Crystal, Case, Theory, Result
single gas-phase pair of neutral Ga and I atoms, minimum-energy electronic state among those found, scalar-relativistic r²SCAN, highest occupied one-electron energy level at an internuclear separation of 1.3 Å -3.87 eV; highest occupied one-electron energy level at an internuclear separation of 1.4 Å -4.09 eV; highest occupied one-electron energy level at an internuclear separation of 1.5 Å -4.30 eV; highest occupied one-electron energy level at an internuclear separation of 1.6 Å -4.51 eV; highest occupied one-electron energy level at an internuclear separation of 1.8 Å -4.95 eV; highest occupied one-electron energy level at an internuclear separation of 2 Å -5.41 eV
single gas-phase pair of neutral P and Se atoms, minimum-energy electronic state among those found, scalar-relativistic r²SCAN, highest occupied one-electron energy level at an internuclear separation of 1.8 Å -4.25 eV; highest occupied one-electron energy level at an internuclear separation of 2 Å -4.78 eV
single gas-phase pair of neutral Tc and La atoms, minimum-energy electronic state among those found, scalar-relativistic r²SCAN, highest occupied one-electron energy level at an internuclear separation of 0.35 Å -3.32 eV; highest occupied one-electron energy level at an internuclear separation of 0.4 Å -4.64 eV; highest occupied one-electron energy level at an internuclear separation of 0.45 Å -4.91 eV; highest occupied one-electron energy level at an internuclear separation of 0.5 Å -4.07 eV; highest occupied one-electron energy level at an internuclear separation of 0.6 Å -4.72 eV; highest occupied one-electron energy level at an internuclear separation of 0.7 Å -3.56 eV
single gas-phase pair of neutral Sc and Nb atoms, minimum-energy electronic state among those found, scalar-relativistic r²SCAN, highest occupied one-electron energy level at an internuclear separation of 1.2 Å -4.15 eV; highest occupied one-electron energy level at an internuclear separation of 1.3 Å -3.79 eV; highest occupied one-electron energy level at an internuclear separation of 1.4 Å -3.49 eV; highest occupied one-electron energy level at an internuclear separation of 1.5 Å -3.08 eV; highest occupied one-electron energy level at an internuclear separation of 1.6 Å -2.85 eV; highest occupied one-electron energy level at an internuclear separation of 1.8 Å -2.77 eV
single gas-phase pair of neutral Si and I atoms, minimum-energy electronic state among those found, scalar-relativistic r²SCAN, highest occupied one-electron energy level at an internuclear separation of 2 Å -3.76 eV; highest occupied one-electron energy level at an internuclear separation of 2.2 Å -4.12 eV
single gas-phase pair of neutral Ca and As atoms, minimum-energy electronic state among those found, scalar-relativistic r²SCAN, highest occupied one-electron energy level at an internuclear separation of 1.1 Å -1.81 eV; highest occupied one-electron energy level at an internuclear separation of 1.2 Å -3.08 eV; highest occupied one-electron energy level at an internuclear separation of 1.3 Å -3.12 eV; highest occupied one-electron energy level at an internuclear separation of 1.4 Å -3.18 eV; highest occupied one-electron energy level at an internuclear separation of 1.5 Å -3.22 eV; highest occupied one-electron energy level at an internuclear separation of 1.6 Å -3.25 eV
isolated neutral Sn–Sn atom pair, minimum-energy electronic state among those found, scalar-relativistic r²SCAN, highest occupied one-electron energy level at an internuclear separation of 2.4 Å -4.73 eV
single gas-phase pair of neutral Cl and Ar atoms, minimum-energy electronic state among those found, scalar-relativistic r²SCAN, highest occupied one-electron energy level at an internuclear separation of 2.8 Å -8.17 eV; highest occupied one-electron energy level at an internuclear separation of 3 Å -8.27 eV
an isolated pair of neutral Mn and Pd atoms, lowest electronic state found, scalar-relativistic r²SCAN, highest occupied one-electron energy level at an internuclear separation of 1.2 Å -3.64 eV; highest occupied one-electron energy level at an internuclear separation of 1.3 Å -3.73 eV; highest occupied one-electron energy level at an internuclear separation of 1.4 Å -4.05 eV; highest occupied one-electron energy level at an internuclear separation of 1.5 Å -3.98 eV; highest occupied one-electron energy level at an internuclear separation of 1.6 Å -3.93 eV; highest occupied one-electron energy level at an internuclear separation of 1.8 Å -4.24 eV
single gas-phase pair of neutral Mn and La atoms, minimum-energy electronic state among those found, scalar-relativistic r²SCAN, highest occupied one-electron energy level at an internuclear separation of 0.3 Å -4.07 eV; highest occupied one-electron energy level at an internuclear separation of 0.35 Å -5.92 eV; highest occupied one-electron energy level at an internuclear separation of 0.4 Å -6.51 eV; highest occupied one-electron energy level at an internuclear separation of 0.45 Å -2.10 eV; highest occupied one-electron energy level at an internuclear separation of 0.5 Å -2.21 eV; highest occupied one-electron energy level at an internuclear separation of 0.6 Å -2.81 eV
single gas-phase pair of neutral N and Kr atoms, minimum-energy electronic state among those found, scalar-relativistic r²SCAN, highest occupied one-electron energy level at an internuclear separation of 2.6 Å -7.75 eV; highest occupied one-electron energy level at an internuclear separation of 2.8 Å -8.16 eV; highest occupied one-electron energy level at an internuclear separation of 3 Å -8.44 eV; highest occupied one-electron energy level at an internuclear separation of 3.25 Å -8.66 eV
single gas-phase pair of neutral Sc and Sr atoms, minimum-energy electronic state among those found, scalar-relativistic r²SCAN, highest occupied one-electron energy level at an internuclear separation of 0.6 Å -3.90 eV; highest occupied one-electron energy level at an internuclear separation of 0.7 Å -3.88 eV; highest occupied one-electron energy level at an internuclear separation of 0.8 Å -3.98 eV; highest occupied one-electron energy level at an internuclear separation of 0.9 Å -4.42 eV; highest occupied one-electron energy level at an internuclear separation of 1 Å -4.04 eV; highest occupied one-electron energy level at an internuclear separation of 1.1 Å -4.21 eV
an isolated pair of neutral V and I atoms, lowest electronic state found, scalar-relativistic r²SCAN, highest occupied one-electron energy level at an internuclear separation of 1.3 Å -4.35 eV; highest occupied one-electron energy level at an internuclear separation of 1.4 Å -4.15 eV; highest occupied one-electron energy level at an internuclear separation of 1.5 Å -3.83 eV; highest occupied one-electron energy level at an internuclear separation of 1.6 Å -3.62 eV; highest occupied one-electron energy level at an internuclear separation of 1.8 Å -3.61 eV; highest occupied one-electron energy level at an internuclear separation of 2 Å -3.83 eV
an isolated pair of neutral Mn and Lu atoms, lowest electronic state found, scalar-relativistic r²SCAN, highest occupied one-electron energy level at an internuclear separation of 0.3 Å -4.47 eV; highest occupied one-electron energy level at an internuclear separation of 0.35 Å -4.74 eV; highest occupied one-electron energy level at an internuclear separation of 0.4 Å -6.00 eV; highest occupied one-electron energy level at an internuclear separation of 0.45 Å -5.53 eV; highest occupied one-electron energy level at an internuclear separation of 0.5 Å -5.07 eV; highest occupied one-electron energy level at an internuclear separation of 0.6 Å -4.56 eV
single gas-phase pair of neutral Rb and Lu atoms, minimum-energy electronic state among those found, scalar-relativistic r²SCAN, highest occupied one-electron energy level at an internuclear separation of 2.4 Å -2.37 eV; highest occupied one-electron energy level at an internuclear separation of 2.6 Å -2.35 eV; highest occupied one-electron energy level at an internuclear separation of 2.8 Å -2.28 eV; highest occupied one-electron energy level at an internuclear separation of 3 Å -2.19 eV; highest occupied one-electron energy level at an internuclear separation of 3.25 Å -2.07 eV
single gas-phase pair of neutral Ar and Ba atoms, minimum-energy electronic state among those found, scalar-relativistic r²SCAN, highest occupied one-electron energy level at an internuclear separation of 0.25 Å -4.43 eV; highest occupied one-electron energy level at an internuclear separation of 0.3 Å -4.29 eV; highest occupied one-electron energy level at an internuclear separation of 0.35 Å -4.02 eV; highest occupied one-electron energy level at an internuclear separation of 0.4 Å -3.88 eV; highest occupied one-electron energy level at an internuclear separation of 0.45 Å -4.64 eV; highest occupied one-electron energy level at an internuclear separation of 0.5 Å -4.80 eV